Calculated properties

Task: estimate the rev-vdW-DF2 result for the SiI2OCH(CH3)2 adsorbate on a Si/Ti-terminated (131) slab of C54-type TiSi2 (bulk axes a < b < c) (remark: some starts fell apart, so it may be short-lived).
Answer: longest Si-I bond length within the adsorbate 2.88 Å